{"formula": "SiH2Br2/Mo(111) adsorption system", "xc": "optB88-vdW//rev-vdW-DF2", "remark": "the same calculation in rev-vdW-DF2 missed its lab check on binding energies; some starts fell apart, so it may be short-lived", "adsorption Gibbs free energy ΔG_ads(T, p) at T = 200 °C and p = 10 Pa, harmonic approximation [eV]": 0.26, "adsorption Gibbs free energy ΔG_ads(T, p) at T = 300 °C and p = 10 Pa, harmonic approximation [eV]": 0.51, "adsorption Gibbs free energy ΔG_ads(T, p) at T = 400 °C and p = 10 Pa, harmonic approximation [eV]": 0.75}
{"formula": "Zn2SnO4", "sg": "P4122", "case": "Ge on Sn's site", "xc": "HSE06", "remark": "this charge state isn't settled", "distance between Ge and its nearest neighbor O in the +2 charge state [Å]": 1.83, "off-centre displacement of the Ge atom at charge +2 [Å]": 0.30, "distance between Ge and its nearest neighbor O in the 0 charge state [Å]": 1.88, "off-centre displacement of the Ge atom at charge 0 [Å]": 0.02}
{"formula": "O-vacancy defect in low-density a-InGaZnO4 (4.75 g cm⁻³)", "case": "O–(1 Ga, 3 Zn) sites, mean value", "xc": "r2SCAN", "remark": "a learned potential made the glass; not checked against measurements", "energy relative to the average O site, charge +2 [eV]": 0.10}
{"formula": "neutral Ti atom interacting with a neutral Pt atom in vacuum", "case": "lowest state identified, spin-unrestricted SCF", "xc": "scalar-relativistic r²SCAN", "S² expectation value at an internuclear distance of 1.3 Å": 2.00, "S² expectation value at an internuclear distance of 1.4 Å": 2.00, "S² expectation value at an internuclear distance of 1.5 Å": 2.01, "S² expectation value at an internuclear distance of 1.6 Å": 2.01, "S² expectation value at an internuclear distance of 1.8 Å": 2.01, "S² expectation value at an internuclear distance of 2 Å": 2.02}
{"formula": "gas-phase reaction BiH2 → BiH + H", "xc": "a collision-limit estimate on ωB97M(2)//PBE0-D3(BJ)", "remark": "not checked against measurements; spin-orbit coupling is treated only roughly", "log10 of an upper bound on the high-pressure rate constant in s⁻¹ at 200 °C": -7.4, "log10 of an upper bound on the high-pressure rate constant in s⁻¹ at 300 °C": -3.4, "log10 of an upper bound on the high-pressure rate constant in s⁻¹ at 400 °C": -0.6}
{"formula": "bond scission of adsorbed CH3NH2 that gives CH2NH2* and H* on tungsten (110)", "xc": "r²SCAN+rVV10//rev-vdW-DF2", "remark": "not checked against measurements", "reaction energy at infinite separation of the adsorbed species [eV]": -0.81}
{"formula": "(0001) surface of β-Si3N4 terminated by F (6.0 nm⁻²) and NH (6.0 nm⁻²)", "case": "etch step (*N)2(*NH)SiF + HF(g) → (*N)2SiF2···*NH2 (HF adding across the Si-N back bond (to *NH)), in-plane cell area of 1.50 nm²", "xc": "RPBE//r²SCAN+rVV10", "remark": "not checked against measurements", "E_ads of the reactant (negative if bound) [eV]": 0.01, "reaction energy from separated reactants to product [eV]": 0.77}
{"formula": "initially bare NiAl(110), after adsorbing 1.1 I per nm²", "case": "removal of one surface atom as Ni(g), 0.92 nm² cell", "xc": "rev-vdW-DF2//r²SCAN+rVV10", "remark": "not checked against measurements; an upper bound", "energy of removal at the most favourable site found, using surface ligands where any are needed [eV]": 5.63}
{"formula": "layered hexagonal GaN doped with 25 cat% Lu, held flat", "case": "no applied stress, one SQS realization with cell contents Ga36Lu12N48", "xc": "r2SCAN", "remark": "not checked against measurements", "unit-cell edge length a [Å]": 3.459, "cell length c [Å]": 4.714}
{"formula": "amorphous Ga2O3", "case": "Ga atom (neighbours O at 1.84, 1.87, 1.90, 2.00 and 2.10 Å; nearest metal Ga at 2.91 Å; 1.99 Å from the defect) at an O vacancy (charge +1; the missing O was bonded to 3 Ga; nearest metals Ga at 1.7 Å, Ga at 2.0 Å, Ga at 2.3 Å, Ga at 3.1 Å and Ga at 3.2 Å)", "xc": "r2SCAN", "remark": "a learned potential made the glass; this form is never the stable one in HSE06", "s-projected atomic spin population (PAW sphere) [electrons]": 0.004, "p component of the local spin magnetization in the PAW sphere [electrons]": 0.009, "d-projected spin population within the atomic PAW sphere [electrons]": 0.007}
{"formula": "bare TiN(100)", "case": "reaction EtSH → SEt* + H* (by S-H scission, on the surface's metal atoms; EtSH = ethanethiol), 1.16 nm² cell, gas at 10 Pa", "xc": "transition-state theory on optB88-vdW//r²SCAN+rVV10", "remark": "r2SCAN+rVV10 missed its lab check on sticking probabilities; a structure isn't fully relaxed; assumes that the H is carried off", "base-10 logarithm of the per-site net rate in s⁻¹ at 150 °C, assuming no competing reactions": 3.7, "base-10 logarithm of the per-site net rate in s⁻¹ at 250 °C, assuming no competing reactions": 3.1, "base-10 logarithm of the per-site net rate in s⁻¹ at 350 °C, assuming no competing reactions": 2.8, "base-10 logarithm of the per-site net rate in s⁻¹ at 450 °C, assuming no competing reactions": 2.6}
{"formula": "H2O(a) + O(a) → 2 OH(a) step at the iridium (211) surface", "xc": "r²SCAN+rVV10//rev-vdW-DF2", "remark": "not checked against measurements", "reaction energy at infinite separation of the adsorbed species [eV]": -0.52}
{"formula": "Se-doped SnO2 (P42/mnm, 2.08% of O sites substituted, 1.1×10²¹ cm⁻³)", "case": "periodic array of neutral dopants, at the undoped r2SCAN lattice, site symmetry m, no spin-orbit coupling", "xc": "LAK on r²SCAN geometries", "remark": "not checked against measurements; another form is close in energy, and other methods may prefer it", "ratio of free-carrier concentration in the host bands to dopant concentration": 0.00}
{"formula": "Si-I", "case": "B_Si-C_i complex, ground-state structure at each charge state q", "xc": "HSE06", "relaxation volume of the defect with charge +1, electron chemical potential at the VBM [Å^3]": -3.8, "V_rel (q = +1, EF = CBM) [Å^3]": -6.7, "∂E^f/∂ε_biax, (001) plane, tensile ε > 0, q = +1, EF = VBM [meV/%]": 29, "rate of change of the formation energy with uniaxial-stress tensile strain along [110], q = +1, Fermi energy at the valence band edge, lowest value over orientations [meV/%]": -44, "max. dE_f/dε over orientations (uniaxial stress ∥ [110], tensile ε > 0, q = +1, EF = E_VBM) [meV/%]": 72}
{"formula": "the aqueous cleavage of the Si-O bond of Si(OH)2-O in the ring Si(OH)2O(SiH2O)3 (a cluster model of SiO2) by acid hydrolysis with H3O⁺", "case": "3 further explicit waters, etchant at 1 mol/L, associative path", "xc": "PBE0-D3(BJ)/SMD//B3LYP-D4", "remark": "this method missed its lab check; probably too high, as the hydronium must stay beside the bond", "Gibbs free energy barrier at 25 °C (largest rise from the reactants or any preceding minimum) [kJ/mol]": 89.5, "log10(k_Eyring/s⁻¹) per bond at 25 °C with 1 mol/L etchant": -2.9}
{"formula": "aqueous conversion of [Zn(C6H4NO2)(H2O)4]⁺ (octahedral, singlet, ligand bound by 1 carboxyl O and 1 ring N) to [Zn(C6H4NO2)(H2O)3]⁺ (trigonal bipyramidal, singlet, ligand bound by 1 carboxyl O and 1 ring N)", "case": "balanced by liquid water; ligand, in any protonation state: picolinate", "xc": "r²SCAN-D4/SMD//B3LYP-D4 with no outer waters", "remark": "not checked against measurements", "standard ΔG at 25 °C [kJ/mol]": 5.7}
{"formula": "Al2O3 glass", "case": "reaction Al-O + H2O → Al-OH + H-O of one molecule with one Al-O bond, one typical bond, r = 1.78 Å, θ(Al–O–Al) = 129°/136° to it, nearest neighbors of attacked Al: 5 O, of leaving O: 3 Al", "xc": "r²SCAN on r²SCAN+rVV10 geometries", "remark": "barely checked against measurements; a learned potential made the glass; other bonds change too; probably about 0.2 eV too low, to judge by coupled cluster on molecules; the search is unsure in glasses with a metal; includes the molecule's move from another atom, where it may react more easily; the attacked bond doesn't fully break; a higher saddle may lie on the way", "barrier to reaction from the molecule's energetically most favourable state beside the bond [eV]": 1.48}
{"formula": "ordered In0.75Al0.25As", "sg": "P-43m, #215", "case": "point defect W_Al, chemically ordered alloy", "xc": "DD-RSH-CAM", "remark": "a further charge may be stable", "highest stable charge state [e]": 1, "lowest thermodynamically stable charge state [e]": 0.00}
{"formula": "surface-bound MoO(NH)(OH)Cl on (001)-oriented, Mo/N-terminated beta-phase Mo2N", "xc": "r²SCAN+rVV10//rev-vdW-DF2", "remark": "the same calculation in rev-vdW-DF2 missed its lab check", "formation energy E_f with respect to solid molybdenum and gaseous HCl, NH3, H2O and H2 [eV]": -5.14}
{"formula": "isolated Cu atom on suspended defect-free single-layer 2H-MoS2, strained 6% biaxially in tension", "xc": "r²SCAN+rVV10", "remark": "not checked against measurements", "out-of-plane migration barrier through the layer from the landing site [eV]": 2.04}
{"formula": "gas-phase dissociative electron attachment e⁻ + TaCl4(OEt) → TaCl4 + OEt⁻", "xc": "PBE0-D3(BJ)//ωB97X-D3(BJ)", "remark": "not checked against measurements", "thermodynamic threshold energy at 0 K [eV]": 2.48}
{"formula": "H⁺ release from C10H16N2O8 forming C10H15N2O8⁻ in aqueous medium", "case": "ligand, in any protonation state: ethylenediaminetetraacetate", "xc": "ωB97M-V/SMD//B3LYP-D4 with no outer waters and a literature proton hydration energy", "remark": "this method missed its lab check; the method's mean absolute error on like measurements is 3.0 log units", "ionisation constant pKa at 25 °C": 1.6, "standard reaction Gibbs energy at 25 °C [kJ/mol]": 9.2}
{"formula": "wurtzite GaN", "sg": "P6_3mc, #186", "case": "point defect Na_Ga, charge 0, spin 1, about Cs symmetry, nucleus: N with 3 Ga at 1.94 to 1.96 Å and 1 Na at 2.25 Å, with the most spin, mean of 2 alike", "xc": "HSE06", "integrated p spin density inside the atomic PAW sphere [electrons]": 0.511}
{"formula": "heavily arsenic-doped germanium (Fd-3m, 3.12% of sites substituted, 1.4×10²¹ cm⁻³)", "case": "periodic array of neutral dopants, at the undoped r2SCAN lattice, conduction band edge taken at L", "xc": "r2SCAN", "remark": "not checked against measurements", "spin–orbit coupling (SOC) contribution to the Fermi level position above the conduction band bottom for rigid-band filling of the pure host to the same electron density [eV]": 0.000}
{"formula": "clean (111) facet of Cu", "case": "WCl5 adsorbed, supercell area of 0.88 nm²", "xc": "transition-state theory on rev-vdW-DF2//r²SCAN+rVV10", "remark": "this method missed its lab check on desorption", "activation energy for molecular desorption from the Arrhenius equation at 250 °C [eV]": 1.81, "log10 of the rate coefficient for molecular desorption in s⁻¹ at 150 °C": -4.0, "log10 of the rate coefficient for molecular desorption in s⁻¹ at 250 °C": 0.1, "log10 of the rate coefficient for molecular desorption in s⁻¹ at 350 °C": 2.9, "log10 of the rate coefficient for molecular desorption in s⁻¹ at 450 °C": 4.9}
{"formula": "unsupported (010) nanosheet comprising 6 cationic layers of m-ZrO2 (P21/c)", "case": "ε∥ = +3% (biaxial), no surface passivation", "xc": "r²SCAN+rVV10", "remark": "not checked against measurements", "mean bond distance from surface O to its 2 nearest-neighbor cations [Å]": 2.01, "average Bader charge on surface O atoms bonded to 2 cations [e]": -1.25, "mean bond distance from surface O to its 4 nearest-neighbor cations [Å]": 2.29, "average Bader charge on surface O atoms bonded to 4 cations [e]": -1.38}
{"formula": "the gas-phase dissociative ionization e⁻ + MoO(OEt) → Mo(OEt) + O⁺ + 2 e⁻", "xc": "r²SCAN-D4//ωB97X-D3(BJ)", "remark": "not checked against measurements", "thermodynamic threshold energy at 0 K [eV]": 20.48}
{"formula": "gaseous SiMe2(NiPr2)", "case": "name: (diisopropylamido)dimethylsilicon", "xc": "ωB97M-V//ωB97X-D3(BJ)", "Si 3p character of the orbital vacated on vertical ionization [%]": 47, "N 2p character of the orbital vacated on vertical ionization [%]": 18, "Si 3s character of the orbital vacated on vertical ionization [%]": 13, "C 2p character of the orbital vacated on vertical ionization [%]": 9, "H 1s character of the orbital vacated on vertical ionization [%]": 6, "fraction of the vertically ionized orbital outside the occupied free-atom shells [%]": 4}
{"formula": "elementary step SiH4* + Cl* → SiH3* + HCl* on Si/Ti-terminated Ti5Si3(0001)", "xc": "harmonic transition-state theory on RPBE//rev-vdW-DF2", "remark": "its magnetic state may differ from rev-vdW-DF2's; the program warned about an electronic state", "log10 of the forward rate constant in s⁻¹ at 200 °C, per site at unit coverages": -15.8, "log10 of the forward rate constant in s⁻¹ at 300 °C, per site at unit coverages": -10.5, "log10 of the forward rate constant in s⁻¹ at 400 °C, per site at unit coverages": -6.7}
{"formula": "the reaction 1/2 [RhCl(PF3)2]2(g) + 1/3 AlH3(N(CH3)3)(g) → Rh(s) + 1/3 AlCl3(g) + 1/3 N(CH3)3(g) + 2 PF3(g) + 1/2 H2(g)", "xc": "r²SCAN+rVV10//rev-vdW-DF2", "remark": "this method missed its lab check, putting depositions too far uphill", "reaction energy without zero-point or thermal corrections [eV]": 0.59, "free energy change of the reaction at 200 °C, 1 bar of each gas [eV]": -1.28, "free energy change of the reaction at 300 °C, 1 bar of each gas [eV]": -1.63, "free energy change of the reaction at 400 °C, 1 bar of each gas [eV]": -1.98}
{"formula": "Mo adatom on a free-standing 1T-TiS2 monolayer containing a single top-layer S vacancy", "case": "adsorbed from below", "xc": "r²SCAN+rVV10", "remark": "the spin state depends on the k-mesh", "Hirshfeld spin moment of Mo [μ_B]": 0.12, "total magnetization [μ_B]": 1.18}
{"formula": "fluorine interstitial defect in a-Ga-Zn-O, Ga/Zn = 5/1", "case": "fluoride site at q = -1, F–Ga bond lengths 1.95 and 2.09 Å, Fermi level at the CBM, referenced to ½F2", "xc": "HISS", "remark": "a learned potential made the glass; not checked against measurements; one site in one model", "charged-state formation energy (q = -1) [eV]": -3.91}